{"formula": "clean ruthenium (0001) surface", "case": "reaction CF3C2H4SH → C3H4F3S* + H* (by C-H scission), 1.01 nm² cell", "xc": "r²SCAN+rVV10", "remark": "this method missed its lab check on barriers", "reaction barrier from the adsorbed state [eV]": 0.57, "apparent activation energy relative to the separated reactants [eV]": -1.37}
{"formula": "La4Sb3 (lanthanum antimonide)", "sg": "I-43d", "case": "r2SCAN structure", "xc": "r²SCAN+SOC + Boltzmann transport with a constant mean free path", "remark": "not checked against measurements; without dispersion, so weakly bound layers or chains may lie too far apart", "Δρ_⊥/ρ_0 (orbital, averaged over three axes, Bλ = 100 T·nm) [%]": 2.0, "Δρ_⊥/ρ_0 (orbital, averaged over three axes, Bλ = 1000 T·nm) [%]": 60, "longitudinal orbital magnetoresistance Δρ/ρ at Bℓ = 100 T nm, averaged over three axes [%]": 1.0, "longitudinal orbital magnetoresistance Δρ/ρ at Bℓ = 1000 T nm, averaged over three axes [%]": 11}
{"formula": "gas-phase reaction RhCp(CO)(PEt3) → RhCp(CO) + PEt3", "xc": "a collision-limit estimate on ωB97M(2)//PBE0-D3(BJ)", "remark": "not checked against measurements; a ground state's spin is unsure", "upper-bound log10 k(p→∞) at 200 °C, with k in s⁻¹": -10.8, "upper-bound log10 k(p→∞) at 300 °C, with k in s⁻¹": -5.4, "upper-bound log10 k(p→∞) at 400 °C, with k in s⁻¹": -1.6}
{"formula": "gaseous Ir(allyl)", "case": "name: (allyl)iridium", "xc": "ωB97M-V//ωB97X-D3(BJ)", "weight of Ir-centered 6s orbitals in the relaxed anion's excess-electron orbital [%]": 52, "weight of Ir-centered 5d orbitals in the relaxed anion's excess-electron orbital [%]": 10, "weight of C-centered 2p orbitals in the relaxed anion's excess-electron orbital [%]": 8, "residual weight of the relaxed anion's extra-electron orbital after projecting out the occupied free-atom shells [%]": 28, "root-mean-square radius of the excess electron's orbital at the optimized anion geometry [Å]": 2.4}
{"formula": "the gas-phase dissociation VO(NH2)3 → VO(NH2)2 + NH2", "xc": "r²SCAN-D4//ωB97X-D3(BJ)", "remark": "not checked against measurements", "0 K bond dissociation energy [eV]": 3.21}
{"formula": "InGaZnO4 in a low-density amorphous state at 4.75 g/cm³", "case": "O atom (bonded to 2 In and 1 Ga; 3.48 Å from the defect) at interstitial H (charge -1; as H on metal; nearest metals In at 1.8 Å, Ga at 2.8 Å, In at 3.1 Å, In at 3.1 Å and Zn at 3.2 Å)", "xc": "HSE06 on r²SCAN geometries", "remark": "such values missed their lab check; a learned potential made the glass; usually not the lowest form at this charge", "¹⁷O NMR quadrupolar coupling parameter C_Q [MHz]": 3.44}
{"formula": "SiO2(101) surface in the α-cristobalite phase with a silanol number of 4.9 OH/nm² (single silanols)", "case": "etch step (*O)3SiH + HCl(g) → (*O)3SiCl + H2(g) (HCl replacing H), 1.63 nm² cell", "xc": "HSE06-D3(BJ)//r²SCAN+rVV10 with a CCSD(T) cluster correction", "remark": "not checked against measurements", "energy change on adsorption of the intact reactant (negative if bound) [eV]": -0.48, "ΣE(isolated products) − ΣE(isolated reactants) [eV]": -0.90, "reaction energy ΔE_r (free reactants to adsorbed products, desorption excluded) [eV]": -0.97, "desorption energy E_des of the volatile product [eV]": 0.08}
{"formula": "bixbyite In2O3", "sg": "Ia-3", "case": "Co on In's site, in its lowest form at each charge", "xc": "DFT (r2SCAN)", "remark": "the supercell may bias an open shell's anisotropy; not checked against measurements", "minimum dE_f/dε over defect orientations for biaxial tensile strain in the (001) plane, q = -1, E_F at the VBM [meV/%]": 41, "maximum dE_f/dε over defect orientations for biaxial tensile strain in the (001) plane, q = -1, E_F at the VBM [meV/%]": 45, "minimum ∂E_form/∂ε over orientations, uniaxial tension along [110] with lateral relaxation, charge state -1, Fermi level at E_v [meV/%]": 14, "max ∂E_form/∂ε for [110] uniaxial stress, tension positive, maximum taken over orientations, charge state q = -1, ε_F = VBM [meV/%]": 18}
{"formula": "gas-phase reaction Ir(acac)(C4H6) → Ir(C4H6) + acac", "case": "C4H6: butadiene, acac: acetylacetonato", "xc": "CCSD(T)//PBE0-D3(BJ)", "remark": "not checked against measurements", "bond strength as the dissociation enthalpy at T = 298 K [kJ mol⁻¹]": 501.2}
{"formula": "reaction Mo(N(CH3)2)4(NH3)* → Mo(HN(CH3)2)(N(CH3)2)3(NH2)* on Mo/N-terminated β-Mo2N(001)", "xc": "optB88-vdW//rev-vdW-DF2", "remark": "this method puts whole depositions too far uphill", "ΔE of reaction with adsorbates at infinite separation [eV]": -1.13}
{"formula": "aqueous cleavage of the P-O bond of PO(OH)2-OSi(OH)3 (a cluster model of phosphosilicate glass) by water (helped by H3PO4)", "case": "3 further explicit waters, etchant at 1 mol/L, associative path", "xc": "LC-ωPBE-D3(BJ)/SMD//B3LYP-D4", "remark": "this method missed its lab check; the change with temperature is unreliable", "common logarithm of the transition-state theory (TST) rate per bond per second in 1 molar etchant at 80 °C": -3.5, "common logarithm of the transition-state theory (TST) rate per bond per second in 1 molar etchant at 160 °C": -2.7}
{"formula": "orthorhombic Pca2₁ HfO2 with Si on 6.25% of cation sites, the dopants ordered in consecutive neighbouring cation planes perpendicular to the polar phase's b axis", "case": "stress-free, Hf30Si2O64 cell, single domain, axis 1 the long one and 3 along the polarization as counted from fluorite", "xc": "DFT (r2SCAN)", "remark": "not checked against measurements; the polar phase is strongly distorted; uncertain, as one strain is very soft; linear only in small strains", "piezoelectric charge coefficient (d33) [pm/V]": -0.9, "piezoelectric charge coefficient (d31) [pm/V]": -10.1, "piezoelectric charge coefficient (d32) [pm/V]": -0.1, "piezoelectric charge coefficient (d15) [pm/V]": -9.3, "piezoelectric charge coefficient (d24) [pm/V]": 14.1}
{"formula": "zircon (ZrSiO4)", "case": "oxygen vacancy defect (VO), charge -1, spin 1/2, about Cs symmetry, nucleus: O with 1 Si at 1.64 Å and 2 Zr at 2.11 to 2.25 Å, 2.25 Å from the atom with the most spin", "xc": "DD-PBE0 on HSE06 geometries", "Fermi contact hyperfine coupling a_iso of ¹⁷O [MHz]": 1.11, "¹⁷O axial hyperfine parameter b with A∥ = a + 2b [MHz]": -1.52, "¹⁷O quadrupole coupling constant [MHz]": -3.44, "Voronoi spin population of the atom [electrons]": 0.023}
{"formula": "Ni + Zn system (two neutral atoms in free space)", "case": "lowest electronic state found, head-on collision, by centre-of-mass energy", "xc": "scalar-relativistic MP2", "remark": "not checked against measurements", "minimum internuclear distance at a collision energy of 30 eV [Å]": 1.228, "minimum internuclear distance at a collision energy of 100 eV [Å]": 0.982, "minimum internuclear distance at a collision energy of 300 eV [Å]": 0.763}
{"formula": "TiN(111) slab capped by a complete O plane in place of the next N plane, with one O–H bond per three capping O atoms", "case": "Ru atom (bonded to 4 O) of intact adsorbed RuO4, coverage 1.08 per nm²", "xc": "PBEsol ΔSCF on r²SCAN+rVV10 geometries", "remark": "not checked against measurements; an idealized termination; partly dissociated, with a bond stretched by over 18%; a bond of the surface opens; less sure for a transition metal in a compound", "Ru 3d5/2 chemical shift from ruthenium bonded to 4 O in the free RuO4 molecule, vacuum-referenced by adding the adsorbate-free surface's work function [eV]": -9.84}
{"formula": "m-HfO2", "case": "rhodium interstitial defect (Rh_i), net spin 0 μB at charge +1 and 1 μB at charge 0", "xc": "hybrid DFT (HSE06)", "remark": "one charge is never the lowest (negative U); a lower electronic state was found; the host also self-traps holes; such barriers missed their lab check, and real ones can be far lower", "hole capture barrier E_b (classical, CCD, initial charge state q = 0) [eV]": 1.60, "Marcus-theory energy barrier to hole capture, initial charge 0 [eV]": 1.37}
{"formula": "aqueous [Fe(C4H5O6)(H2O)4]²⁺", "case": "octahedral, sextet, ligand bound by 1 alcohol OH and 1 carboxyl O, protonated at alcohol O, carboxyl O and coordinated alcohol O; ligand, in any protonation state: L-tartrate", "xc": "ωB97M-V/SMD//B3LYP-D4 with no outer waters", "orbital energy of the HOMO [eV]": -10.714, "E_LUMO (possibly a diffuse state) [eV]": -2.210, "solvation energy ΔE_solv in implicit solvent [kJ mol⁻¹]": -1043.1, "molecular dipole moment referenced to the center of mass [D]": 24.09}
{"formula": "the reaction cyclo[C(CHCH3)CHCHCHCH]* → cyclo[C(CHCH2)CHCHCHCH]* + H* on Si-terminated IrSi(011) (axes b < a < c)", "xc": "RPBE//rev-vdW-DF2", "forward barrier E_a,fwd, referenced to the adsorbed reactant [eV]": 1.24, "saddle-point energy with respect to the gaseous reactant [eV]": 0.51}
{"formula": "MgO (magnesium oxide)", "sg": "Fm-3m", "case": "knocked-on oxygen atom, bonded to 6 Mg, 184-atom cell at 0 K, kicked about 3° off [100], 3° from pointing at a bonded neighbour, on a line that passes 0.1 Å from the Mg atom 2.1 Å ahead, one trajectory after a recoil of 106 eV", "xc": "r²SCAN molecular dynamics", "potential energy increase ΔU with respect to the ideal lattice after 27.57 fs [eV]": 56.61, "potential energy increase ΔU with respect to the ideal lattice after 42.14 fs [eV]": 57.38, "potential energy increase ΔU with respect to the ideal lattice after 62.02 fs [eV]": 55.58, "potential energy increase ΔU with respect to the ideal lattice after 93.27 fs [eV]": 44.61, "potential energy increase ΔU with respect to the ideal lattice after 138.42 fs [eV]": 39.25, "potential energy increase ΔU with respect to the ideal lattice after 209.94 fs [eV]": 32.36}
{"formula": "amorphous indium gallium oxide with an atomic In:Ga ratio of 1:5", "case": "O atom (bonded to 3 Ga; 2.76 Å from the defect) at an O vacancy (charge 0; the missing O was bonded to 3 Ga; nearest metals Ga at 1.5 Å, Ga at 1.6 Å, Ga at 2.3 Å, In at 3.1 Å and Ga at 3.4 Å)", "xc": "DFT (r2SCAN)", "remark": "not checked against measurements; a learned potential made the glass; with the core hole its sign may differ", "O 1s binding energy shift without final-state effects, relative to the O average in the defect-free film [eV]": -0.04, "O 1s binding energy shift without final-state effects, relative to the same atom in the absence of the defect [eV]": -0.07}
{"formula": "BN", "sg": "F-43m", "case": "silicon replacing nitrogen (SiN), charge -1, no free-carrier scattering, 1e20 defects/cm³", "xc": "PBEsol (partly with r²SCAN force constants) + T-matrix and Boltzmann transport", "remark": "the same calculation in r2SCAN missed its lab check on dopants that give free carriers", "phonon thermal conductivity at 300 K with the defect's mass mismatch but unchanged force constants [W/(m K)]": 619}
{"formula": "pyridine adsorbed on bare cubic TaN(100), distorted", "case": "coverage 0.65 per nm², intact", "xc": "rev-vdW-DF2", "remark": "the thin slab distorts; the surface is metastable, as it has a lower form", "closest bonding distance of adsorbate N to surface Ta [Å]": 2.14}
{"formula": "amorphous 2:1:1 indium-gallium-zinc oxide", "case": "O atom (bonded to 1 In and 2 Zn at 1.87 to 2.06 Å), defect-free, quenched sample 5", "xc": "DFT (r2SCAN)", "remark": "such values missed their lab check; a learned potential made the glass", "¹⁷O NMR quadrupolar coupling parameter C_Q [MHz]": 5.11, "quadrupolar asymmetry parameter η_Q": 0.58}
{"formula": "Sc-substituted wurtzite GaN (41.7% cation-site substitution)", "case": "stress-free, one quasi-random Ga28Sc20N48 cell, lowest unconstrained path found for polarization reversal in 48 formula units", "xc": "HSE06 on r²SCAN+rVV10 geometries", "remark": "not checked against measurements", "barrier height for polarization switching [meV per formula unit]": 71.9}
{"formula": "(1,3-cyclohexadiene)(methylcyclopentadienyl)iridium adsorbed on Ir(111), with a quarter layer of O in fcc hollows (2×2)", "case": "coverage 0.98 per nm², intact", "xc": "vdW-DF2", "remark": "not checked against measurements", "adsorption energy, defined as E(adsorbate/surface) − E(surface) − E(free adsorbate) [eV]": -0.82}
{"formula": "aqueous equilibrium [B(OH)4]⁻ + C4H6O6 ⇌ [B(C4H4O6)(OH)2]⁻ + 2 H2O", "case": "ligand, in any protonation state: L-tartrate", "xc": "r²SCAN-D4/SMD//B3LYP-D4 with 12 explicit outer waters", "remark": "not checked against measurements, and ωB97M-V/SMD's mean absolute error on binding constants is 1.8 log units", "decimal logarithm of the equilibrium constant K at 25 °C": 6.3}
{"formula": "bare W(110) versus hydroxylated monoclinic ZrO2(-111), with 4.5 bridging OH per nm²", "case": "initial uptake of tetrakis(dimethylamido)hafnium after the inhibitor butanal (100 Pa; a layer with a one-molecule gap in each cell wherever it stays), precursor at 10 Pa", "xc": "transition-state theory on optB88-vdW//r²SCAN+rVV10 (no better than guessing on published processes)", "remark": "r2SCAN+rVV10 missed its lab check on sticking probabilities; first steps on ideal surfaces, not a film's selectivity; the limits are for a further step that takes 1 s or no time; this approach missed its lab check on selectivity; uptake on W(110) may be too high; uptake on ZrO2 is rough", "lower limit of log_10[R_uptake(W(110))/R_uptake(ZrO2)] at 150 °C": -5.0, "lower limit of log_10[R_uptake(W(110))/R_uptake(ZrO2)] at 250 °C": -6.1, "lower limit of log_10[R_uptake(W(110))/R_uptake(ZrO2)] at 350 °C": -6.8, "upper limit of log10 of the uptake rate on W(110) over that on ZrO2 at 150 °C": -2.7, "upper limit of log10 of the uptake rate on W(110) over that on ZrO2 at 250 °C": -4.3, "upper limit of log10 of the uptake rate on W(110) over that on ZrO2 at 350 °C": -5.3}
{"formula": "gaseous AlHFCl", "case": "name: chlorofluorohydridoaluminium", "xc": "r²SCAN-D4//ωB97X-D3(BJ)", "remark": "not checked against measurements", "adiabatic electron affinity EA_ad [eV]": 0.88, "anion vertical detachment energy [eV]": 1.91}
{"formula": "adsorbate-free Cu(111)", "case": "adsorbed product of the step Mo(CO)6 → Mo(CO)5* + CO*, coverage 1.14 per nm²", "xc": "r²SCAN on r²SCAN+rVV10 geometries", "remark": "the product may have lower forms", "adsorbate-modified work function [eV]": 5.28}
{"formula": "Gd-substituted wurtzite AlN (33.3% cation-site substitution)", "case": "(0001) film at -3% biaxial strain, one quasi-random Al32Gd16N48 cell, uniform polarization reversal through the layered hexagonal structure", "xc": "HSE06 on r²SCAN+rVV10 geometries", "remark": "not checked against measurements", "barrier height for polarization switching [meV per formula unit]": 452.9}
{"formula": "Si(111):H with one H per top Si", "case": "etch step (*Si)SiH2Cl → *SiH + SiHCl(g) (SiHCl leaving), 1.15 nm² cell", "xc": "RPBE//r²SCAN+rVV10", "remark": "r2SCAN+rVV10 missed its lab check on desorption", "net reaction energy after product desorption [eV]": 1.81}
{"formula": "polar orthorhombic (Pca21) ZrO2", "case": "(111) film at -1% biaxial strain, uniform polarization reversal with the polar and spacer layers swapping roles", "xc": "DFT (r2SCAN)", "remark": "the same calculation in r2SCAN+rVV10 missed its lab check; real films switch at far lower fields", "intrinsic coercive field from max. dE/dP along the path, forward switching [MV/cm]": 9.6, "intrinsic coercive field from the maximum slope of the switching path, backward [MV/cm]": 9.6}